{"formula": "amorphous In-Ga-Zn oxide (In:Ga:Zn = 1:2:1)", "case": "O atom (bonded to 3 Ga and 1 Zn; 2.93 Å from the defect) at an O vacancy (charge 0; the missing O was bonded to 1 In and 2 Ga; nearest metals Ga at 1.4 Å, In at 1.7 Å, Ga at 2.9 Å, Zn at 3.3 Å and Ga at 3.4 Å)", "xc": "LAK on r2SCAN geometries", "remark": "such values missed their lab check; a learned potential made the glass", "¹⁷O C_Q [MHz]": 2.79}